Simulation summary

formula & symmetry & functional & magnetic moment per atom [μ_B/atom] \\
\hline
intermetallic FePtPd2Ni4 & P4mm & PBEsol & 0.8 \\
MnHg2Pb2 & Fmmm & vdW-DF-C09 & 0.5 \\